Calculated properties

DFT-r2SCAN predicts that CoNi₂W [#63] has an average Bader volume per W atom of 13.4 Å3, an average Bader volume per Co atom of 10.8 Å3 and an average Bader volume per Ni atom of 11.0 Å3. r²SCAN+rVV10 predicts that LaRb₂Te₄Y [#10] has a mean atomic volume of 38.6 A^3/atom. DFT-r2SCAN predicts that CuMnPd₂ [#123] has a bare intraband plasma frequency ħω_p of 5.84 eV, a total solar absorptance of an opaque surface of 40 %, a visible transmittance T_vis at a film thickness of 10 nm of 17 %, a spectral width of the indefinite-permittivity range of 0.00 eV and an average interband dielectric loss factor ε″ over the 800–2500 nm band of 12. DFT-r2SCAN gives Cl₂F₇Rb [#2] an electron effective mass for density of states calculations of 4.2 m0, an effective conduction band density of states (300 K) of 2.2e+20 per cm³, a spacing of the two lowest CBs of 0.23 eV, a hole effective mass mh* of 28 m0, a density of states effective mass of holes of 19 m0 and an effective density of states at the valence band edge at 300 K of 2e+21 per cm³. DFT-r2SCAN gives B₄Pt₅Sr₂ [#12] a DOS at the Fermi level (SOC included) of 0.21 per eV per atom. r²SCAN+rVV10 predicts that F₁₀RaSe₂ [#15] has an average QTAIM charge of Ra of 1.82 e, an average QTAIM charge of Se of 2.45 e and an average QTAIM charge of F of -0.67 e. DFT-r2SCAN predicts that In₆LaY [#123] has an average Bader volume per La atom of 23.5 Å3, an average Bader volume per Y atom of 17.6 Å3 and an average Bader volume per In atom of 27.6 Å3. DFT-r2SCAN predicts that Ag₃Au₂Zn₉ [#12] has an electronic density of states at the Fermi level N(EF) of 0.23 per eV per atom. r²SCAN+rVV10 gives NpRbTe₃Tl [#11] an electronic density of states at the Fermi level N(EF) of 0.25 per eV per atom. r²SCAN+rVV10 predicts that CuSbTe [#62] has an incompressibility of 55 GPa. DFT-HSE06 gives Ni₂Rb₂Te₄U [#2] a computed Eg of 1.29 eV. DFT-r2SCAN predicts that BiHf₁₂In₃ [#123] has a Hf 5d orbital occupancy per atom of 3.1, an occupied Hf 5d band center relative to the Fermi level of -1.64 eV, an In 5s orbital occupancy per atom of 1.0, an occupied In 5s band center relative to the Fermi level of -6.56 eV, an In 5p orbital occupancy per atom of 2.5 and an occupied In 5p band center relative to the Fermi level of -2.74 eV.